Computed values

Crystal, Symmetry, Theory, Result
LiPd(IO3)4, P-1, r²SCAN+rVV10 shifted to the HSE06 gap, refractive index n for 589 nm light polarised at 13° to the c axis 2.23; refractive index at 589 nm in a direction 13° from the a axis 2.34; n(589 nm) at 11° from the b axis 2.45
monoclinic Li3PmSm2Te6, "C2/m, monoclinic", r²SCAN+rVV10 shifted to the HSE06 gap, refractive index at 589 nm normal to the ab plane 3.09; refractive index n along [010] at λ = 589 nm 3.34; refractive index n along [100] at λ = 589 nm 3.34
monoclinic Sr2YAgS4, "P2/m, monoclinic", r²SCAN shifted to the HSE06 gap, refractive index at 589 nm in a direction 37° from the a axis 2.37; refractive index n along [010] at λ = 589 nm 2.41; refractive index n for 589 nm light polarised at 18° to the c axis 2.44
Na5AuO4, C2/m, r²SCAN shifted to the HSE06 gap, refractive index at 589 nm in a direction 34° from the a axis 1.69; refractive index n along [010] at λ = 589 nm 1.96; refractive index n for 589 nm light polarised at 53° to the c axis 1.99
Rb4PmAc3O8, R-3m, r²SCAN shifted to the HSE06 gap, ordinary index no at 589 nm (E ⊥ c) 1.91; refractive index along the c axis at 589 nm 1.83
Rb4Na2BiSb, P-6m2, r²SCAN+rVV10 shifted to the HSE06 gap, ordinary index no at 589 nm (E ⊥ c) 3.20; refractive index along the c axis at 589 nm 3.27
monoclinic K2CeMgTe4, "P2/m, monoclinic", r²SCAN+rVV10 shifted to the HSE06 gap, 589 nm index of refraction with vibration direction nearly normal to (001) 2.77; refractive index at 589 nm in a direction 7° from the a axis 3.37; refractive index n along [010] at λ = 589 nm 3.41
monoclinic C9H14O6, "P21, monoclinic", r²SCAN+rVV10 shifted to the HSE06 gap, refractive index n for 589 nm light polarised at 16° to the c axis 1.58; refractive index n along [010] at λ = 589 nm 1.62; refractive index at 589 nm in a direction 25° from the a axis 1.65
Gd2NBr3, P-1, r²SCAN+rVV10 shifted to the HSE06 gap, n(589 nm) at 42° from the b axis 2.10; refractive index at 589 nm in a direction 47° from the a axis 2.12; refractive index n for 589 nm light polarised at 43° to the c axis 2.15
monoclinic C10H16O4, "P21, monoclinic", r²SCAN+rVV10 shifted to the HSE06 gap, refractive index n for 589 nm light polarised at 44° to the c axis 1.57; refractive index at 589 nm in a direction 21° from the a axis 1.61; refractive index n along [010] at λ = 589 nm 1.62
orthorhombic NaPtPaSe3, "Cmcm, orthorhombic", r²SCAN shifted to the HSE06 gap, refractive index n along [100] at λ = 589 nm 3.39; refractive index n along [010] at λ = 589 nm 3.15; refractive index along the c axis at 589 nm 4.95
monoclinic C13H19NO4S, "P21, monoclinic", r²SCAN+rVV10 shifted to the HSE06 gap, refractive index n along [010] at λ = 589 nm 1.64; refractive index n for 589 nm light polarised at 18° to the c axis 1.64; refractive index at 589 nm in a direction 26° from the a axis 1.67
tetragonal Rb2AgBiCl6, "I4/m, tetragonal", r²SCAN+rVV10 shifted to the HSE06 gap, ordinary index no at 589 nm (E ⊥ c) 2.01; refractive index along the c axis at 589 nm 2.03
monoclinic YRhF7, "P21/c, monoclinic", r²SCAN shifted to the HSE06 gap, refractive index n for 589 nm light polarised at 31° to the c axis 1.71; refractive index n along [010] at λ = 589 nm 1.80; refractive index at 589 nm in a direction 59° from the a axis 1.98
monoclinic K2CdHfSe4, "P2/m, monoclinic", r²SCAN+rVV10 shifted to the HSE06 gap, refractive index at 589 nm normal to the ab plane 2.53; refractive index n along [010] at λ = 589 nm 2.91; refractive index n along [100] at λ = 589 nm 3.01
CsK2PbCl5, Immm, r²SCAN+rVV10 shifted to the HSE06 gap, refractive index n along [100] at λ = 589 nm 1.82; refractive index n along [010] at λ = 589 nm 1.72; refractive index along the c axis at 589 nm 1.75
monoclinic Rb2UCl4F2, "C2/m, monoclinic", r²SCAN+U shifted to the HSE06 gap, refractive index at 589 nm in a direction 50° from the a axis 1.60; refractive index n for 589 nm light polarised at 40° to the c axis 1.67; refractive index n along [010] at λ = 589 nm 1.68
monoclinic LaAs3S6, "P21/m, monoclinic", r²SCAN+rVV10 shifted to the HSE06 gap, refractive index at 589 nm in a direction 26° from the a axis 3.06; refractive index n for 589 nm light polarised at 44° to the c axis 3.66; refractive index n along [010] at λ = 589 nm 4.12
trigonal KScPuBr6, "P-31c, trigonal", r²SCAN+rVV10 shifted to the HSE06 gap, ordinary index no at 589 nm (E ⊥ c) 1.14; refractive index along the c axis at 589 nm 1.88
trigonal YCrUO6, "P-31c, trigonal", r²SCAN+U shifted to the HSE06 gap, ordinary index no at 589 nm (E ⊥ c) 2.23; refractive index along the c axis at 589 nm 2.04
CaAuF6, P-1, r²SCAN shifted to the HSE06 gap, refractive index at 589 nm in a direction 27° from the a axis 1.72; n(589 nm) at 35° from the b axis 1.74; n(589 nm) at 55° from the b axis 3.02
RbLiHg2F8, P-1, r²SCAN shifted to the HSE06 gap, refractive index at 589 nm in a direction 52° from the a axis 1.50; refractive index at 589 nm in a direction 39° from the a axis 2.01; refractive index n for 589 nm light polarised at 41° to the c axis 2.66
RbTlThBr6, P-31c, r²SCAN+rVV10 shifted to the HSE06 gap, ordinary index no at 589 nm (E ⊥ c) 1.89; refractive index along the c axis at 589 nm 1.85
orthorhombic InSiAs, "Imm2, orthorhombic", r²SCAN+rVV10 shifted to the HSE06 gap, refractive index n along [100] at λ = 589 nm 4.04; refractive index n along [010] at λ = 589 nm 4.57; refractive index along the c axis at 589 nm 4.29